Computed values

formula & space group & case & method & work function φ [eV] \\
\hline
monoclinic Y$_{2}$IrNi & P2$_{1}$/m & (0 1 0)-oriented surface, thickness t = 8.1 Å & DFT (PBEsol) & 3.47 \\